Calculated properties

We ran r²SCAN on HSE06 geometries on N on O's site in ZrSiO4 [I41/amd] (charge +2, spin 1/2, about C1 symmetry) (remark: a lower, rearranged state exists) and found that its net spin on all the N atoms is 0.78 electrons, its net spin on all the O atoms is 0.22 electrons, its net spin on all the Si atoms is 0.01 electrons and its net spin on all the Zr atoms is -0.01 electrons. When a phosphorus–phosphorus defect pair (PSi–PSi) in sinoite (Si$_2$N$_2$O) (charge -1, spin 1/2, about C1 symmetry) is calculated with HSE06 (remark: this charge is never the stable one), the net spin on all the N atoms is 0.12 electrons, the net spin on all the O atoms is 0.14 electrons, the net spin on all the P atoms is 0.68 electrons and the net spin on all the Si atoms is 0.05 electrons. When a titanium–silicon defect pair (TiSi–SiN) in beta-Si$_3$N$_4$ (charge 0, spin 1/2, on the N site with 3 Si at a mean 1.73 Å, about Cs symmetry) is calculated with DD-PBE0 on HSE06 geometries, the net spin on all the N atoms is 0.08 electrons, the net spin on all the Si atoms is 0.05 electrons and the net spin on all the Ti atoms is 0.87 electrons.